## CsLaS2 [R-3m]
r2SCAN+rVV10 results
density: 4.31 g/cm³
energy above competing phases: -128 meV/atom
cohesive energy: 4.97 eV/atom

## AlRhF6 [R-3]
r²SCAN results
calculated least direct gap: 2.48 eV

## strontium scandate [Fd-3m]
r²SCAN results
net magnetic moment: 0.00 μB per atom

## 37% GaAs-alloyed GaP:Be (N_Be = 10^19.15 cm⁻³, T_growth = 950 °C, anion share = 0.4)
HSE (33% exact exchange) with charged-cell correction results
acceptor level: 0.0323 eV

## InGa(BO3)2 [P312]
r2SCAN+rVV10 results
mean electron effective mass: 0.37 electron masses

## Pt2ZrIn [Fm-3m], (111) surface
r²SCAN results
work function: 4.53 eV

## trinickel tetrasulfide [Fd-3m]
PBE results
net magnetic moment: 0.00 μB per atom

## Ba2Pt (0001) [P-3m1]
PBE results
surface energy: 0.17 J/m²

## WSe3Cl [P-1], (001) surface
r2SCAN+rVV10 results
surface energy: 0.15 J/m²

## Cu with 0.4% Nb, 30 nm grains and Σ5(310) boundaries
PBE segregation energy in McLean's isotherm results
solute left in the grains: 0.017 at%

## inverse spinel Mg2SnO4 [Imma]
HSE06 results
calculated band gap: 4.52 eV

## LaIrZnGe2 [P4/nmm]
r²SCAN results
volume: 19.5 Å³ per atom